Relaxed structures from a DFT study of the gas-phase protolysis Rh(CH2CHCH2)(CO)2 + HBr → RhBr(CO)2 + CH3CHCH2

They can include metastable forms and fragments. Learned potentials proposed many of the starting structures.

The products' complex (1 Br, 5 C, 6 H, 2 O and 1 Rh atoms, singlet), relaxed in ωB97X-D3(BJ):
15
pbc="F F F"
Rh -0.758 0.34 -0.93
C 0.685 -0.914 1.639
H 0.694 0.046 2.176
H 1.453 -1.568 2.088
C 0.982 -0.748 0.176
H 0.975 -1.661 -0.43
C 1.463 0.396 -0.404
H 1.86 0.376 -1.423
H 1.661 1.289 0.197
C -2.473 0.591 -1.713
O -3.487 0.725 -2.202
C -1.128 1.464 0.509
O -1.341 2.161 1.388
Br -0.298 -1.093 -2.864
H -0.288 -1.404 1.793
